Calculated properties

HSEsol run on Zn5Hf4Ca (space group P4/mmm), (110) surface, 4.7 Å thick film (remark: doubtful: it includes the strain energy of another functional's geometry) finished: specific surface energy = 1.7 J/m2
DFT-HSE06 run on Ba2Ag3In6 (space group P-62m) finished: mean density of states in a window of roughly ±0.4 eV centred on E_F = 0.397 states/eV per atom